Simulation summary

Formula, System, Theory, Remark, Result
amorphous In-Ga-Zn oxide (In:Ga:Zn = 4:2:3), "Zn atom (bonded to 4 O; 3.63 Å from the defect) at interstitial H (charge -1; as H on metal; nearest metals Zn at 1.7 Å, In at 2.0 Å, Zn at 2.4 Å, Ga at 3.2 Å and In at 3.2 Å)", HSE06 on r2SCAN geometries, such values missed their lab check; a learned potential made the glass; usually not the lowest form at this charge, quadrupole coupling C_Q of ⁶⁷Zn 22.1 MHz
hcp caesium, r²SCAN geometry, LAK + Boltzmann transport with a constant relaxation time, the same calculation in r2SCAN missed its lab check on Hall coefficients for a constant mean free path, ordinary weak-field Hall coefficient at 295 K (negative if electron-like) (field along a) -7.67 ×10⁻¹⁰ m³/C; ordinary weak-field Hall coefficient at 295 K (negative if electron-like) (field along c) -7.20 ×10⁻¹⁰ m³/C; ordinary weak-field Hall coefficient at 295 K (negative if electron-like) (averaged over directions) -7.51 ×10⁻¹⁰ m³/C
the gas-phase dissociative ionization e⁻ + CHFCl → CHCl + F⁺ + 2 e⁻, -, r2SCAN-D4//ωB97X-D3(BJ), not checked against measurements; a ground state's spin is unsure, thermochemical threshold energy at 0 K 22.51 eV
"SiOCN (amorphous, 11 at% H, model formula Si40O40N18C10H14)", "reaction Si-O + H2 → Si-H + H-O of one molecule with one Si-O bond, at the bond giving the lowest saddle point located", r2SCAN on r2SCAN+rVV10 geometries, "barely checked against measurements; the glass is a bond-switching model; probably about 0.2 eV too low, to judge by coupled cluster on molecules", activation barrier (from the molecule's lowest state beside the bond) 1.83 eV
non-crystalline HfO2 with 6.7 surface OH groups per square nanometer, "SiH4 adsorbed, 1.19 nm² of surface per supercell", r2SCAN+rVV10, one patch of a glass that a learned potential made, "change in the cell's dipole moment on adsorption (positive if its positive end points outward) 0.04 e Å; zero-point correction to the adsorption energy 0.05 eV; harmonic entropy of adsorption (250 °C, 1 bar) -113 J/(mol K)"
dissociation of Al(CH3CH(CH2)CH3)(CH3O)* into Al(CH3O)* and CH3CH(CH2)CH3* on Al-terminated Al3Ta(110), -, r2SCAN+rVV10//rev-vdW-DF2, "the same calculation in rev-vdW-DF2 missed its lab check; no saddle, and the path may rise further", energy of the proposed path's top above the adsorbed reactant 1.18 eV
[1-210] symmetric tilt grain boundary with boundary plane (10-12) in hcp Hf, -, r²SCAN, this method missed its lab check, grain boundary energy 0.455 J/m²; excess volume per area -0.03 Å
HBr-mediated W–O bond scission in the WO3 model cluster WO2(OH)-OWO2OH in water, "extra explicit H2O: 3, etchant: 1 mol/L, preassociated, pathway: metal binds incoming ligand first", ωB97M-V/C-PCM//B3LYP-D4, "this method missed its lab check; the change with temperature is unreliable; the metal has fewer neighbors than in many solids, so may react far more easily than its film; the metal may hold too few waters; ωB97M-V's barriers on metals are below measured ones; forms with a further bridge, which can be much lower, were left out", "log10 of the Eyring rate per bond in s⁻¹ (80 °C, 1 mol/L of preassociated etchant) 6.2"